Calculations on the Pt2 Sr1 Zn4(001) surface (P4<sub>2</sub>/mnm) (10.3 Å thick layer) with HISS yield a theoretical band gap E<sub>g</sub> of 0.00 eV.
With r2SCAN+rVV10+SOC, we obtain for tin on the copper site (Sn<sub>Cu</sub>) (site 2 of 2) in famatinite Cu<sub>3</sub>SbS<sub>4</sub> (1 in every 12 substituted) a N(E) within ~0.4 eV of E<sub>F</sub> of 0.380 states/eV per atom.
With WC, we obtain for the Ag2 As1 S4 Tl1(010) surface (I222) (6.8 Å thick layer) a conduction band minimum below the vacuum level of 3.73 eV.
Calculations on a film with its surfaces parallel to the (001) planes of B1 Cs1 H4 (film thickness ~14 Å, plane indexed on the ordered lattice, Cl replacing the outermost H atoms) with GW (G0W0@PBEsol) yield a theoretical band gap E<sub>g</sub> of 4.00 eV.
Calculations on Cu2 Pd1 Sc3 Zn3 (P-62m) with DFT (PBEsol) yield a theoretical band gap E<sub>g</sub> of 0.00 eV.
Calculations on Ni1 S1 Se1 (P2<sub>1</sub>3) with DFT (PBEsol) yield a N(E) within ~0.4 eV of E<sub>F</sub> of 0.643 states/eV per atom.
Calculations on Cu2 Rh5 (Immm) with DFT-LDA (remark: doubtful: it includes the strain energy of another functional's geometry) yield a ΔE<sub>f</sub> of 0.09 eV/atom.
Calculations on tin on the aluminum site (Sn<sub>Al</sub>) (6-fold site) in Ag2 Al7 Y3 (C2/m) (1 in every 21 substituted) with DFT (PBEsol) yield a substitution energy of 0.23 eV.
Calculations on a neutral native sulfur interstitial (S<sub>i</sub>) in Fe1 O8 Rb1 S2 (P-3) (cell size N<sub>atoms</sub> = 36) with hybrid DFT (HSE06) (remark: not the ground state) yield a max. displacement of host atoms of 1.306 angstrom.
Calculations on Ca1 O5 Pb1 Ti1 (P-1) with DFT (PBEsol) yield a directionally averaged hole effective mass (harmonic mean) of 1.846 m_e.
Calculations on a nanosheet of Cl2 Pt1 Te1 (P-1) (1 layer thick) with vdW-DF-cx yield an E<sub>vac</sub> − E<sub>VBM</sub> of 6.93 eV.
With BEEF-vdW, we obtain for Ba1 Co4 O6 Sr1 (C2/m) a N(E) within ~0.4 eV of E<sub>F</sub> of 0.828 states/eV per atom, a near-E<sub>F</sub> spin polarization of -68.29 % and a maximum local spin moment of 1.391 μB.